Within DFT (r2SCAN), Ni$_2$Ge (C2/m) is found to have a formation energy per atom of -0.2 eV/atom. In experiments on Ni2Ge (Pnma), the formation enthalpy is -26.3 kcal/mol (298 K). KBa$_2$ReO$_6$ (P2$_1$/c) was studied in DFT (r2SCAN), where its formation energy per atom equals -2.5 eV/atom. Within r2SCAN+rVV10, NaMoO$_3$ (Pm-3m) is found to have a formation energy per atom of -2.2 eV/atom. Within DFT (r2SCAN), Y$_6$Mg$_{23}$ (Fm-3m) is found to have a formation energy per atom of -0.1 eV/atom. BaCaU$_2$Pt$_4$ (P2/c) was studied in DFT (r2SCAN), where its formation energy per atom equals -0.9 eV/atom. Mo3N2 (R-3m) was studied in DFT (r2SCAN), where its formation energy per atom equals -0.4 eV/atom. Lu3Ti2Pt3 (P63/mcm) was studied in DFT (r2SCAN), where its formation energy per atom equals -1.0 eV/atom. LaLu2O3N (Pnma) was studied in DFT (r2SCAN), where its formation energy per atom equals -3.2 eV/atom. Ca$_3$MgS$_4$ (Pm-3m) was studied in r2SCAN+rVV10, where its formation energy per atom equals -2.2 eV/atom. Within r2SCAN+rVV10, Mg8Hg7TcSe8S8 (R3m) is found to have a formation energy per atom of -0.8 eV/atom. Within DFT (r2SCAN), Cs$_2$SrI$_4$ (Pbam) is found to have a formation energy per atom of -1.9 eV/atom. Cd$_3$Al$_2$Sn$_3$As$_8$ (P-42m) was studied in r2SCAN+rVV10, where its formation energy per atom equals -0.3 eV/atom. Within r2SCAN+rVV10, Ba$_4$SnAs$_4$ (P4$_2$/nmc) is found to have a formation energy per atom of -1.2 eV/atom. Within DFT (r2SCAN), Ca$_3$Y$_3$Al$_2$ (Im-3m) is found to have a formation energy per atom of -0.1 eV/atom. Within DFT (r2SCAN), W5Si3 (P4/nmm) is found to have a formation energy per atom of -0.2 eV/atom. In experiments on W5Si3 (I4/mcm), the formation enthalpy is -167 kJ/mol (298 K). Ag$_2$CdGeTe$_4$ (I-4) was studied in r2SCAN+rVV10, where its formation energy per atom equals -0.2 eV/atom. Within DFT-PBEsol, CeMo$_6$Se$_6$S$_2$ (R-3) is found to have a formation energy per atom of -0.8 eV/atom. Mn2Ni3Sn2 (P-4m2) was studied in DFT (r2SCAN), where its formation energy per atom equals -0.2 eV/atom. NaBa$_2$La$_5$Zn$_{16}$Al$_8$ (Pmmm) was studied in r2SCAN+rVV10, where its formation energy per atom equals -0.4 eV/atom. Co7Al (Fm-3m) was studied in DFT (r2SCAN), where its formation energy per atom equals -0.1 eV/atom. Ba2CeIrO6 (Fm-3m) was studied in r2SCAN+U, where its formation energy per atom equals -2.7 eV/atom. TlPa$_2$O$_6$ (P-3m1) was studied in r2SCAN+rVV10, where its formation energy per atom equals -3.2 eV/atom. V$_4$GaC$_3$ (P6$_3$/mmc) was studied in DFT (r2SCAN), where its formation energy per atom equals -0.6 eV/atom. Within DFT (r2SCAN), TlBa2RhNb2O9 (P-3m1) is found to have a formation energy per atom of -2.5 eV/atom.